- Cu3In (space group C2/m), Ga substituting for In, 1 in 8: SOGGA (remark: doubtful: it includes the strain energy of another functional's geometry) substitution energy -0.5 eV
- Ge4Si3 (space group Cm, monoclinic), Al_Ge defect (site 6 of 8), 1 in every 24 substituted: r²SCAN (remark: doubtful) substitution energy 0.3 eV
- PtTa2S4Se2, P_Se defect in a sheet, 1 in every 10 substituted: PET-OMat-S (machine-learned potential) substitution energy 1.2 eV
- Fe6Co3Pt4Ni3 (space group Cmmm, orthorhombic), Ir_Co defect (next to 8 Fe and 4 Pt), 1 in every 6 substituted: r2SCAN+rVV10 (remark: doubtful: it includes the strain energy of another functional's geometry) substitution energy 0.1 eV
- MoSSe (space group P3m1), I substituting for Se (site 3 of 3), 1 in 12: HSE06+D3(BJ) (remark: doubtful: it includes the strain energy of another functional's geometry) substitution energy 1.9 eV
- Cu11Ga3 (space group Pm, monoclinic), Cd_Ga defect (site 1 of 2), 1 in every 6 substituted: LDA (remark: doubtful: it includes the strain energy of another functional's geometry) substitution energy 0.8 eV
- Sn6GeSi5 (space group Pm, monoclinic), Ga_Si defect (site 3 of 5), 1 in every 10 substituted: HSE06 substitution energy 0.0 eV
- Mg3Zn2 (space group C2/m, monoclinic), Al_Zn defect, 1 in every 12 substituted: r2SCAN+SOC (remark: doubtful: it includes the strain energy of another functional's geometry) substitution energy 0.3 eV